DFT results

hydroxylated monoclinic HfO2(-111), with 2.3 terminal OH, 2.3 bridging OH and 2.3 H2O per nm², surface Hf atom (bonded to 8 O; 2.1 Å below the adsorbate-free surface's top heavy atom) beside reacted F2 (split into 2 × F (on Hf)), coverage 0.76 per nm² by r²SCAN ΔSCF on r²SCAN+rVV10 geometries (remark: its lab check passed, but had no case like this; its calibration, in a metal, may not carry over; other products may be lower; less sure for a transition metal in a compound) -> binding energy Eb of the hafnium 4f7/2 level with respect to the vacuum level of the surface without adsorbates (calibrated to one measured line) 21.03 eV